First-principles data

At the PBEsol level, InGa2NAsP in Pm shows a reflectance at 589 nm of 32.67 %, a refractive index n (λ = 589 nm) of 3.597, an optical constant k at λ = 589 nm of 0.488, a refractive index n (λ = 193 nm) of 1.583 and an optical constant k at λ = 193 nm of 2.468. According to HSE06, trigonal In4NAsSb2 in P3m1, No. 156 (remark: doubtful: it includes the strain energy of another functional's geometry) has an enthalpy of formation of 0.1 eV/atom. At the PET-OMat-S (machine-learned potential) level, cubic CdPd7 in Fm-3m, No. 225 (-1.2% biaxial strain in the (110) plane) shows an energy difference ΔE with respect to the unstrained lattice of 3.036 meV atom⁻¹ and a half-trace of the in-plane stress tensor (compression negative) of -2.547 GPa. At the PBEsol level, rhombohedral Ru3MnGe4 in R3, No. 146 shows an enthalpy of formation of -0.3 eV/atom. At the PBEsol level, tetragonal Zr3HfS8 in P-4m2, No. 115 shows an atomic volume of 20 Å³/atom. At the r2SCAN+rVV10 level, orthorhombic AlB4As3P2 in Fmm2, No. 42 shows an atomic volume of 20 Å³/atom. According to r2SCAN+rVV10, orthorhombic Sn4Pd3NiZr4 in Fmm2, No. 42 has an enthalpy of formation of -0.4 eV/atom. At the SevenNet-l3i5 (machine-learned potential) level, hexagonal SnSc3O2 in P63/mmc, No. 194 shows an enthalpy of formation of -2.0 eV/atom. At the HISS level, tetragonal Ni2Pt3Fe2 in I4mm, No. 107 shows an electronic DOS in a window of about ±0.2 eV centered on the Fermi energy of 0.306 states/eV per atom, a degree of spin polarisation around EF of -29.08 % and a max. atomic spin moment ms of 3.575 μ_B. According to PET-OMat-S (machine-learned potential), tetragonal ZnNiRhHf in I-4m2, No. 119 has an elastic tensor component C44 of 80.76 GPa, a Poisson's ratio νH in the Hill approximation of 0.352, a polycrystalline P-wave velocity of 4.572 km/s, an isotropic aggregate VS of 2.183 km/s and a Debye characteristic temperature from elastic data of 298.1 K. According to HSEsol, monoclinic ReRh3As4 in Pm, No. 6 (-1% biaxial strain in the (001) plane) has an electronic DOS in a window of about ±0.2 eV centered on the Fermi energy of 0.378 states/eV per atom, an energy difference ΔE with respect to the unstrained lattice of 2.934 meV atom⁻¹ and a half-trace of the in-plane stress tensor (compression negative) of -3.182 GPa. At the r2SCAN level, tetragonal NbSc2Mg2 in I4/mmm, No. 139 shows a calculated energy gap of 0.0 eV.